First-principles data

Formula; Symmetry; System; Functional; Remark; Interstitial N–vacancy binding energy without zero-point correction (positive = attractive) [eV]; Vacancy trapping energy of interstitial nitrogen with zero-point correction (positive when trapping is favorable) [eV]
MoP; P-6m2; N trapped at a vacancy of P, N next to 6 Mo; DFT-r2SCAN; not checked against measurements; 3.52; 3.60